First-principles data

Crystal, Symmetry, System, Theory, Remark, Result
B2 RhAl, Pm-3m, -, WC+SOC, doubtful, average electron speed at the Fermi level 5.338 10⁵ m/s
B2 AlIr, Pm-3m, -, PBEsol, -, average electron speed at the Fermi level 3.988 10⁵ m/s; free-carrier plasma energy averaged over all directions 4.399 eV; orientationally averaged ρλ figure of merit 22.82 10⁻¹⁶ Ω m²
HfMoN2, P-3m1, [1-100] axis strained uniaxially by +1.5%, optB88-vdW, doubtful, average electron speed at the Fermi level 3.346 10⁵ m/s
BaPtSb, P-6m2, -, PBE, doubtful, average electron speed at the Fermi level 4.383 10⁵ m/s
AlInP2, P4/mmm, -, r²SCAN, doubtful, average electron speed at the Fermi level 5.386 10⁵ m/s
NiAg, R-3m, at 1.5 GPa, r²SCAN, -, average electron speed at the Fermi level 3.853 10⁵ m/s; maximum site-projected spin moment 0.464 Bohr magnetons
CaS3 (calcium trisulfide), Pmm2, -, LAK, -, average electron speed at the Fermi level 14.05 10⁵ m/s
WC-type hafnium mononitride, -, -, PBE, doubtful, average electron speed at the Fermi level 3.136 10⁵ m/s
Cu2InSn, P4/mmm, using the Ag2InSn cell parameters, WC, -, average electron speed at the Fermi level 10.67 10⁵ m/s
ZrN (zirconium mononitride), P6_3/mmc, "(10-10)-plane biaxial strain: +2.25%, cell clamped out of plane", revPBE, doubtful, average electron speed at the Fermi level 4.402 10⁵ m/s
PtTi, Pm-3m, using the TiFe cell parameters, revPBE, doubtful, average electron speed at the Fermi level 4.567 10⁵ m/s
ZrBr (zirconium(I) bromide), R-3m, using the ZrCl cell parameters, PBE+D3(BJ), -, average electron speed at the Fermi level 2.263 10⁵ m/s